When a F_i⁰ center in Sn3Si5 (space group Pmm2) (32-atom supercell, Si-rich conditions) is calculated with mBEEF (remark: doubtful: it includes the strain energy of another functional's geometry), the formation enthalpy is -2.06 eV.

When P substituting for As (site 1 of 6) in In5Ga3As8 (space group Pmm2) (1 in 16) is calculated with DFT-r2SCAN, the cell parameter a is 4.189 Å, the length of lattice vector b is 8.381 Å, the unit-cell edge length c is 11.88 Å, the doped-site bond distance d_avg, averaged over the 4 nearest neighbours is 2.482 Å and the atomic volume change ΔΩ/Ω_0 is -0.462 %.

When a N_C center in B1 niobium monocarbide (25% N substitution) is calculated with DFT-PBEsol, the cell parameter a is 4.430 Å, the doped-site bond distance d_avg, averaged over the 6 nearest neighbours is 2.215 Å and the atomic volume change ΔΩ/Ω_0 is -1.210 %.

We ran MS0 on Mg3SnSe4(100) (space group I-42m) (6.1 Å slab) and found that its ionisation energy is 5.46 eV.

We ran DFT-HSE06 on a neutral Zn vacancy (next to 8 La) in CaLa2Zn3 (space group P4/mmm) (24-atom cell) and found that its electronic density of states near the Fermi level (within about 0.4 eV) is 0.711 states/eV per atom.

When Sr5Ca2 (space group C2/c) is calculated with PET-OMAD-S (machine-learned potential), the volume per atom is 48.5 Å³ per atom.

When CdZn4S3Te2(100) (space group Imm2) (8.1 Å slab) is calculated with DFT-HSE06, the electron affinity is 3.46 eV.

When Ag2Cr2SiS6(010) (space group C2/m) (10.2 Å slab) is calculated with WC (remark: not the ground state), the maximum local spin moment is 2.963 μB.

We ran DFT-HSE06 on HfAgGe2(100) (space group P4/nmm) (3.8 Å slab) and found that its electronic density of states near the Fermi level (within about 0.2 eV) is 0.421 states/eV per atom.

When Pb substituting for Al in Ti2AlC MAX phase (space group P63/mmc) (12.5% Pb) is calculated with DFT-PBEsol, the electronic density of states near the Fermi level (within about 0.4 eV) is 0.366 states/eV per atom.

When a V_Sn⁰ center in SnSi5C6 (space group P-4m2) (pure-element reservoirs, 48-atom supercell) is calculated with PET-OMat-S (machine-learned potential), the formation enthalpy is 4.09 eV.

When a neutral Ni-on-Fe antisite in La2FeNiGe4 (space group Amm2) (32-atom cell) is calculated with DFT-r2SCAN, the electronic density of states near the Fermi level (within about 0.4 eV) is 0.477 states/eV per atom, the spin polarization near the Fermi level is -15.23 %, the total magnetic moment per cell is 7.642 μB and the maximum local spin moment is 2.640 μB.

When a Pd_Cu center (12-fold site) in Cu7Al6 (space group R-3m) (on 1 of 28 sublattice sites) is calculated with DFT-PBEsol (remark: doubtful), the electronic density of states near the Fermi level (within about 0.4 eV) is 0.305 states/eV per atom.

When the (11-20) surface of TiPdGe (space group P-6m2) (4.3 Å film) is calculated with r2SCAN+rVV10, the work function φ is 4.64 eV.

When a H_O center (next to 2 Ga and 1 Ta) in wolframite-type gallium tantalate (space group P2/c) (on 1 of 16 sublattice sites) is calculated with r2SCAN+D3(BJ)-ATM, the total magnetic moment per cell is 1 μB.

When a sheet of Bi2In2Sb2Te9 (space group Cm) (1 layer) is calculated with DFT-r2SCAN, the calculated direct band gap is 0.476 eV.

We ran N12 on InAl3PAs3(11-20) (space group P3m1) (8.1 Å slab) (remark: doubtful: it includes the strain energy of another functional's geometry) and found that its E_surf is 0.53 J m-2.

When Y3PdCu2(110) (space group P4/mmm) (4.9 Å slab) is calculated with DFT-HSE06, the calculated energy gap is 0.00 eV.

When a V_Mo⁰ center (site 4 of 6) in ZrTaMo14 (space group Cmmm) (pure-element reservoirs, 32-atom supercell) is calculated with DFT-r2SCAN, the formation enthalpy is 3.39 eV.

When Sc4C2SbTe(11-20) (space group P-6m2) (6.9 Å slab) is calculated with DFT-HSE06, the calculated energy gap is 1.09 eV.

When Sc2BiO (space group P4/nmm) is calculated with r2SCAN+rVV10, the E_f is -2.07 eV/atom.

When the (010) surface of LuWO4 (space group P2/c) (16.4 Å film) is calculated with DFT-PBEsol, the electronic density of states near the Fermi level (within about 0.2 eV) is 0.560 states/eV per atom.

When a Ba_K center in KNaRu2O6 (space group C2/c) (on 1 of 4 sublattice sites) is calculated with DFT-PBEsol (remark: not the ground state; doubtful), the calculated maximum gap around the Fermi energy is 0.438 eV.

When a Hg_Ga center (site 1 of 3) in Sr2NiZn3Ga4 (space group C222) (on 1 of 12 sublattice sites) is calculated with r2SCAN+SOC, the electronic density of states near the Fermi level (within about 0.4 eV) is 0.449 states/eV per atom.

We ran DFT-HSE06 on a neutral H interstitial in SrY3Zn4 (space group P4/mmm) (32-atom cell, from the pure elements) (remark: doubtful: it includes the strain energy of another functional's geometry) and found that its formation enthalpy is -0.31 eV.

When α-rubidium telluride (space group Pnma) is calculated with HISS, the calculated energy gap is 2.77 eV. When Rb2Te (phase not stated) is measured, the band gap is 3.3 eV.

When the (110) surface of Ir3Pt (space group P4/mmm) (5.8 Å film) is calculated with DFT-r2SCAN, the calculated energy gap is 0.00 eV.

When a (001)-oriented slab of La2Au4Ag3 (≈7-Å-thick layer, indices in the ordered crystal's lattice basis) is calculated with vdW-DF3-opt1, the electronic density of states near the Fermi level (within about 0.2 eV) is 0.522 states/eV per atom.

We ran DFT-r2SCAN on a S_P center (site 2 of 5) in B6P5As (space group Cm) (on 1 of 10 sublattice sites) and found that its cell parameter a is 16.73 Å, its length of lattice vector b is 3.242 Å, its unit-cell edge length c is 5.618 Å, its doped-site bond distance d_avg, averaged over the 4 nearest neighbours is 2.011 Å and its atomic volume change ΔΩ/Ω_0 is -0.086 %.

We ran DFT-r2SCAN on Mg5Se3STe (space group Cm) (remark: doubtful) and found that its conduction-band effective mass is 0.30 m0.

We ran DFT-PBEsol on RuFeIr4(110) (space group Pmmm) (6.5 Å slab) and found that its electronic density of states near the Fermi level (within about 0.2 eV) is 1.183 states/eV per atom, its spin polarization near the Fermi level is 2.54 % and its maximum local spin moment is 2.582 μB.

We ran DFT-r2SCAN on Mo substituting for Hf in HfTi5C3 (space group C2/m) (1 in 4) and found that its cell parameter a is 9.604 Å, its length of lattice vector b is 7.092 Å, its unit-cell edge length c is 7.902 Å, its doped-site bond distance d_avg, averaged over the 3 nearest neighbours is 2.095 Å and its atomic volume change ΔΩ/Ω_0 is -1.390 %.